crystal & symmetry & system & method & remark & result \\
\hline
rhombohedral In$_{3}$Al$_{4}$AsSb$_{6}$ & R3m, No. 160 & point defect Cu$_{\mathrm{i}}$[0], relative to the pure elements, supercell of 42 atoms & LDA & doubtful: it includes the strain energy of another functional's geometry & formation enthalpy 1.36 eV \\
orthorhombic BaBi$_{2}$O$_{6}$(010) surface & Fddd, No. 70 & 8.1 Å slab & PBEsol & - & electron affinity χ 5.15 eV \\
orthorhombic In$_{2}$SnTeO$_{8}$ & Cmmm, No. 65 & - & r²SCAN-L & - & calculated E$_{gap}$ 1.09 eV \\
tetragonal SrCu$_{2}$Si$_{2}$(100) surface & I4/mmm, No. 139 & 8.3 Å slab & HSE06 & - & work function φ 3.87 eV \\
rhombohedral Zn$_{7}$S$_{2}$Te$_{5}$ & R3m, No. 160 & point defect v$_{\mathrm{Zn}}$[0] (site 6 of 7), calculated in a cell of 42 atoms & r²SCAN & - & calculated max. energy gap near E$_{F}$ 0.775 eV; calculated HOMO-LUMO energy gap ΔE$_{HL}$ 0.000 eV \\
tetragonal Zr$_{2}$InGa$_{2}$ & P4/mbm, No. 127 & point defect v$_{\mathrm{Zr}}$[0], relative to the pure elements, supercell of 30 atoms & r²SCAN & - & formation enthalpy 2.43 eV \\
In5GaAs2Sb4 & Pm & neutral In vacancy (site 2 of 5), 24-atom cell & BEEF-vdW & - & average DOS within approximately ±0.4 eV of the Fermi level 0.450 states/eV per atom \\
monoclinic ordered MoS$_{0.5}$SeTe$_{0.5}$ & Cm, No. 8 & - & HISS & - & calculated minimum direct band gap 1.752 eV \\
Nb3Mo3CoAl & R3 & Au substituting for Co, 1 in 4 & HSE06 & - & average DOS within approximately ±0.4 eV of the Fermi level 0.654 states/eV per atom; spin polarisation in the vicinity of the Fermi level 6.43 %; M$_{tot}$ per cell 8.549 μ_B; largest local spin magnetic moment μ$_{spin}$ 2.236 μ_B \\
triclinic Li$_{3}$VOF$_{5}$ & P1, No. 1 & point defect Va$_{\mathrm{Li}}$[0] (site 2 of 3), calculated in a cell of 30 atoms & r²SCAN & - & M$_{tot}$ per cell 2 μ_B; largest local spin magnetic moment μ$_{spin}$ 0.600 μ_B \\
orthorhombic ordered Mg$_{0.2}$Zn$_{0.8}$O & Immm, No. 71 & point defect Al$_{\mathrm{Zn}}$ (site 1 of 2), substituted fraction x = 1/20 & optB88-vdW & doubtful: it includes the strain energy of another functional's geometry & substitutional energy -2.87 eV \\
MAX-phase V$_{2}$GaC(10$\bar{1}$0) surface & - & 10.0 Å slab & PBEsol & - & work function φ 4.00 eV \\
trigonal ordered Cd$_{0.75}$Zn$_{0.25}$S$_{0.5}$Te$_{0.5}$ & P3m1, No. 156 & point defect Cd$_{\mathrm{Te}}$[0] (next to 4 Cd), relative to the pure elements, supercell of 32 atoms & AM05 & doubtful: it includes the strain energy of another functional's geometry & formation enthalpy 2.64 eV \\
monoclinic Ga$_{3}$Al$_{2}$BAs$_{6}$ & Cm, No. 8 & - & PET-OMAD-S (machine-learned potential) & - & formation energy from the elements -0.21 eV/atom \\
scheelite-type gadolinium vanadate(001) surface & - & 5.6 Å slab & PBEsol+SOC & - & electron affinity χ 4.30 eV \\
Sc4BiAsSe2 & P2/m & - & HSE12 & - & average DOS within approximately ±0.4 eV of the Fermi level 0.322 states/eV per atom \\